{"compound": "Cd3Be2STe4", "space_group": "Cm", "method": "HSE06 hybrid DFT", "a [Å]": 14.08, "b lattice parameter [Å]": 4.237, "lattice constant c [Å]": 10.47, "mass density [g cm⁻³]": 5.418, "nearest-neighbor distance averaged over all atoms [Å]": 2.477, "conventional-cell β [degrees]": 118.2}
{"compound": "Ag3Cu5", "space_group": "P2/m", "method": "r2SCAN meta-GGA", "a [Å]": 5.431, "b lattice parameter [Å]": 2.732, "lattice constant c [Å]": 7.445, "mass density [g cm⁻³]": 9.642, "nearest-neighbor distance averaged over all atoms [Å]": 2.621, "conventional-cell β [degrees]": 90.97}
{"compound": "Co3Fe2Ni2", "space_group": "Imm2", "system": "at 15 GPa", "method": "DFT (PBEsol)", "a [Å]": 2.392, "b lattice parameter [Å]": 3.406, "lattice constant c [Å]": 16.85, "mass density [g cm⁻³]": 9.818, "nearest-neighbor distance averaged over all atoms [Å]": 2.386, "mean distance between the cobalt site and the 12 closest atoms [Å]": 2.402}
{"compound": "Pd3Sb4", "space_group": "C2/m", "system": "at 7.5 GPa", "method": "DFT (PBEsol)", "a [Å]": 12.45, "b lattice parameter [Å]": 4.145, "lattice constant c [Å]": 5.605, "mass density [g cm⁻³]": 9.677, "nearest-neighbor distance averaged over all atoms [Å]": 2.662, "average distance from the Pd site to its first coordination shell [Å]": 2.783}
{"compound": "PuTl3", "space_group": "Pm-3m", "system": "+3% biaxial strain in the (111) plane", "method": "DFT (PBEsol)", "a [Å]": 4.751, "mass density [g cm⁻³]": 13.29, "nearest-neighbor distance averaged over all atoms [Å]": 3.306, "shortest Tl–X distance (X in the first shell) [Å]": 3.306, "maximum first-shell bond length around thallium [Å]": 3.412, "(111) out-of-plane strain [%]": -1.835, "experiment": "unstrained PuTl3 (disordered Mg type, P63/mmc): density 12.4 g/cm³ (from X-ray cell)"}
{"compound": "Sc2CoGaGe", "space_group": "C2/m", "system": "-3% uniaxial strain along [100]", "method": "r2SCAN meta-GGA", "a [Å]": 9.514, "b lattice parameter [Å]": 4.027, "lattice constant c [Å]": 9.728, "mass density [g cm⁻³]": 5.743, "nearest-neighbor distance averaged over all atoms [Å]": 2.504, "shortest Co–X distance (X in the first shell) [Å]": 2.351}
{"compound": "V3Cr3Sb2", "space_group": "R32", "method": "r2SCAN meta-GGA", "a [Å]": 6.813, "lattice constant c [Å]": 8.360, "mass density [g cm⁻³]": 8.189, "nearest-neighbor distance averaged over all atoms [Å]": 2.476, "shortest Sb–X distance (X in the first shell) [Å]": 2.675, "maximum first-shell bond length around antimony [Å]": 2.718}
{"compound": "MoSi4C5", "space_group": "R3m", "system": "-0.5% biaxial strain in the (0001) plane", "method": "r2SCAN meta-GGA", "a [Å]": 3.076, "lattice constant c [Å]": 39.36, "mass density [g cm⁻³]": 4.146, "nearest-neighbor distance averaged over all atoms [Å]": 1.893, "shortest Si–X distance (X in the first shell) [Å]": 1.876, "maximum first-shell bond length around silicon [Å]": 1.913}
{"compound": "HgPb3Se2Te2", "space_group": "Cmmm", "system": "-2.4% biaxial strain in the (010) plane", "method": "r2SCAN meta-GGA", "a [Å]": 8.525, "b lattice parameter [Å]": 13.16, "lattice constant c [Å]": 4.248, "mass density [g cm⁻³]": 8.605, "nearest-neighbor distance averaged over all atoms [Å]": 2.978, "shortest Te–X distance (X in the first shell) [Å]": 2.896}
{"compound": "NbPd2", "space_group": "Immm", "system": "+1% uniaxial strain along [100]", "method": "r2SCAN meta-GGA", "a [Å]": 2.860, "b lattice parameter [Å]": 3.897, "lattice constant c [Å]": 8.417, "mass density [g cm⁻³]": 10.83, "nearest-neighbor distance averaged over all atoms [Å]": 2.792, "shortest Pd–X distance (X in the first shell) [Å]": 2.792}
{"compound": "Ca2UP2O10", "space_group": "C2/m", "method": "HSE06 hybrid DFT", "a [Å]": 11.73, "b lattice parameter [Å]": 5.559, "lattice constant c [Å]": 6.351, "mass density [g cm⁻³]": 4.554, "nearest-neighbor distance averaged over all atoms [Å]": 1.680, "conventional-cell β [degrees]": 108.0}
{"compound": "ZrCuGe", "space_group": "P4/nmm", "method": "r2SCAN meta-GGA", "a [Å]": 3.811, "lattice constant c [Å]": 6.721, "mass density [g cm⁻³]": 7.735, "nearest-neighbor distance averaged over all atoms [Å]": 2.591}
{"compound": "Cu2PbTe3", "space_group": "Imm2", "system": "at 2 GPa", "method": "r2SCAN meta-GGA", "a [Å]": 4.306, "b lattice parameter [Å]": 13.10, "lattice constant c [Å]": 6.093, "mass density [g cm⁻³]": 6.928, "nearest-neighbor distance averaged over all atoms [Å]": 2.595, "mean distance between the lead site and the 4 closest atoms [Å]": 2.934}
{"compound": "HgReF6", "space_group": "R-3", "method": "DFT (PBEsol)", "a [Å]": 5.637, "mass density [g cm⁻³]": 5.505, "nearest-neighbor distance averaged over all atoms [Å]": 2.026}
{"compound": "CdHg3S2Te2", "space_group": "R3m", "system": "+2% uniaxial strain along [1-100]", "method": "r2SCAN meta-GGA", "a [Å]": 4.478, "lattice constant c [Å]": 43.22, "mass density [g cm⁻³]": 6.965, "nearest-neighbor distance averaged over all atoms [Å]": 2.661, "shortest Hg–X distance (X in the first shell) [Å]": 2.551, "maximum first-shell bond length around mercury [Å]": 2.846}
{"compound": "Ba2Pd3As3", "space_group": "Immm", "method": "r2SCAN meta-GGA", "a [Å]": 4.461, "b lattice parameter [Å]": 4.517, "lattice constant c [Å]": 36.21, "mass density [g cm⁻³]": 7.453, "nearest-neighbor distance averaged over all atoms [Å]": 2.762}
{"compound": "SrHOBr", "space_group": "P63mc", "method": "r2SCAN meta-GGA", "a [Å]": 4.195, "lattice constant c [Å]": 10.59, "mass density [g cm⁻³]": 3.797, "nearest-neighbor distance averaged over all atoms [Å]": 1.842}
{"compound": "Ni7Sn", "space_group": "P-6m2", "method": "r2SCAN meta-GGA", "a [Å]": 5.093, "lattice constant c [Å]": 4.148, "mass density [g cm⁻³]": 9.437, "nearest-neighbor distance averaged over all atoms [Å]": 2.485, "shortest Sn–X distance (X in the first shell) [Å]": 2.547, "maximum first-shell bond length around tin [Å]": 2.589}
{"compound": "Ca2Ag7AuP4", "space_group": "Pm", "system": "-2.4% biaxial strain in the (001) plane", "method": "r2SCAN meta-GGA", "a [Å]": 7.693, "b lattice parameter [Å]": 4.060, "lattice constant c [Å]": 8.173, "mass density [g cm⁻³]": 7.520, "nearest-neighbor distance averaged over all atoms [Å]": 2.598, "shortest P–X distance (X in the first shell) [Å]": 2.449}
{"compound": "Ti7In4", "space_group": "R-3m", "method": "DFT (PBEsol)", "a [Å]": 5.643, "lattice constant c [Å]": 22.25, "mass density [g cm⁻³]": 6.449, "nearest-neighbor distance averaged over all atoms [Å]": 2.779, "shortest Ti–X distance (X in the first shell) [Å]": 2.671, "maximum first-shell bond length around titanium [Å]": 3.029}
{"compound": "SnPbGe6Se6Te2", "space_group": "Pm", "method": "DFT (PBEsol)", "a [Å]": 7.045, "b lattice parameter [Å]": 4.053, "lattice constant c [Å]": 13.79, "mass density [g cm⁻³]": 6.389, "nearest-neighbor distance averaged over all atoms [Å]": 2.764, "conventional-cell β [degrees]": 100.2}
{"compound": "Ruddlesden-Popper Ba4Zr3S10", "space_group": "I4/mmm", "method": "HSE06 hybrid DFT", "a [Å]": 5.010, "lattice constant c [Å]": 35.60, "mass density [g cm⁻³]": 4.251, "nearest-neighbor distance averaged over all atoms [Å]": 2.686, "shortest S–X distance (X in the first shell) [Å]": 2.484, "maximum first-shell bond length around sulfur [Å]": 2.590}
{"compound": "In4Ga2AlAs7", "space_group": "C2", "system": "+1.6% biaxial strain in the (001) plane", "method": "HSE06 hybrid DFT", "a [Å]": 13.46, "b lattice parameter [Å]": 6.011, "lattice constant c [Å]": 9.221, "mass density [g cm⁻³]": 5.164, "nearest-neighbor distance averaged over all atoms [Å]": 2.531, "shortest In–X distance (X in the first shell) [Å]": 2.640}
{"compound": "sulfuryl chloride", "space_group": "Fdd2", "system": "at 1 GPa", "method": "HSE06+D3", "a [Å]": 10.19, "b lattice parameter [Å]": 14.79, "lattice constant c [Å]": 5.387, "mass density [g cm⁻³]": 2.209, "nearest-neighbor distance averaged over all atoms [Å]": 1.636, "shortest O–X distance (X in the first shell) [Å]": 1.408}
{"compound": "Fe3Co3PdNi5", "space_group": "Pmm2", "system": "at 4 GPa", "method": "DFT (PBEsol)", "a [Å]": 3.512, "b lattice parameter [Å]": 3.548, "lattice constant c [Å]": 10.48, "mass density [g cm⁻³]": 9.463, "nearest-neighbor distance averaged over all atoms [Å]": 2.452, "shortest Co–X distance (X in the first shell) [Å]": 2.434}
{"compound": "BiPOS2", "space_group": "P4/nmm", "system": "at 3 GPa", "method": "r2SCAN+D3(BJ)", "a [Å]": 3.690, "lattice constant c [Å]": 12.71, "mass density [g cm⁻³]": 6.144, "nearest-neighbor distance averaged over all atoms [Å]": 2.259, "shortest S–X distance (X in the first shell) [Å]": 2.062, "maximum first-shell bond length around sulfur [Å]": 2.616}
{"compound": "RhSn2", "space_group": "Cmce", "system": "-1% biaxial strain in the (010) plane", "method": "r2SCAN meta-GGA", "a [Å]": 12.18, "b lattice parameter [Å]": 6.380, "lattice constant c [Å]": 6.254, "mass density [g cm⁻³]": 9.300, "nearest-neighbor distance averaged over all atoms [Å]": 2.746, "shortest Rh–X distance (X in the first shell) [Å]": 2.736, "experiment": "unstrained RhSn2 (CoGe2 type): density 9.39 g/cm³ (low-temperature form)"}
{"compound": "Mg5TeSe4", "space_group": "Immm", "method": "HSE06 hybrid DFT", "a [Å]": 3.922, "b lattice parameter [Å]": 5.566, "lattice constant c [Å]": 19.65, "mass density [g cm⁻³]": 4.374, "nearest-neighbor distance averaged over all atoms [Å]": 2.719, "shortest Se–X distance (X in the first shell) [Å]": 2.693}
{"compound": "CoPt3GeSi3", "space_group": "Pm", "method": "r2SCAN meta-GGA", "a [Å]": 5.420, "b lattice parameter [Å]": 3.560, "lattice constant c [Å]": 6.010, "mass density [g cm⁻³]": 11.47, "nearest-neighbor distance averaged over all atoms [Å]": 2.362, "conventional-cell β [degrees]": 90.10}
{"compound": "Ge3Cl8", "space_group": "F-43c", "system": "at 2 GPa", "method": "r2SCAN+D3(BJ)", "a [Å]": 16.58, "mass density [g cm⁻³]": 2.922, "nearest-neighbor distance averaged over all atoms [Å]": 2.129, "shortest Ge–X distance (X in the first shell) [Å]": 2.101, "maximum first-shell bond length around germanium [Å]": 2.399, "ΔV/V0 [%]": -13.04}
{"compound": "Sc6AlN7", "space_group": "I4/mmm", "system": "at 4.5 GPa", "method": "r2SCAN meta-GGA", "a [Å]": 3.141, "lattice constant c [Å]": 30.84, "mass density [g cm⁻³]": 4.309, "nearest-neighbor distance averaged over all atoms [Å]": 2.155, "shortest Sc–X distance (X in the first shell) [Å]": 2.090, "maximum first-shell bond length around scandium [Å]": 2.291}
{"compound": "In3Te2", "space_group": "R-3m", "system": "at 3 GPa", "method": "r2SCAN meta-GGA", "a [Å]": 4.272, "lattice constant c [Å]": 27.33, "mass density [g cm⁻³]": 6.914, "nearest-neighbor distance averaged over all atoms [Å]": 3.035, "shortest In–X distance (X in the first shell) [Å]": 3.017, "maximum first-shell bond length around indium [Å]": 3.106}